Task: estimate the transition-state theory on HSE06-D3(BJ)//r2SCAN+rVV10 result for the reaction N-H* + WF6 → N-WF5* + HF at a full inhibitor layer of acetylacetone (enol) (bound by Hacac + NH2* → C5H7O2* + NH3; 3.4 per nm²) on a-Si3N4 with an areal density of 4.3 per nm² for NH2 and 4.3 per nm² for NH (1.16 nm² surface unit cell, gas-phase pressure of 10 Pa) (remark: not checked against measurements; a structure isn't fully relaxed; from a constrained structure, not a true saddle; its edge-sharing tetrahedra may be unusually reactive; one patch of a glass that a learned potential made; the slab has a lower form; with estimated vibrations).
Answer: log10 of the rate constant of the reaction from the adsorbed state in s⁻¹ (400 °C) -16.5

Task: estimate the transition-state theory on rev-vdW-DF2//r2SCAN+rVV10 result for the reaction triazole → C2H2N3* + H* (by N-H scission, opening one of the surface's Si-O bonds; triazole = 1,2,4-triazole) on amorphous SiO2 with 4.1 OH per nm² (1.45 nm² cell, gas at 10 Pa) (remark: this method missed its lab check on sticking probabilities; one patch of a glass that a learned potential made; the slab has a lower form; with estimated vibrations).
Answer: log10 of the rate constant of the reaction from the adsorbed state in s⁻¹ (250 °C) -3.1